First-principles data

Q: What does r²SCAN ΔSCF give for the phosphorus vacancy in Ga1 P1 (charge -3, atom: P with 4 Ga at 2.32 to 2.42 Å, 3.9 Å from the defect) (remark: such values missed their lab check, which had only other elements; metastable, as the same atoms form a lower defect; one k-point can split like atoms by about 0.3 eV)?
A: The P 2p binding energy shift with respect to the pristine bulk is -1.11 eV, the initial-state contribution to the P 2p core-level shift relative to the perfect crystal is -1.06 eV and the final-state term of the P 2p CLS (referenced to the defect-free bulk) is -0.05 eV.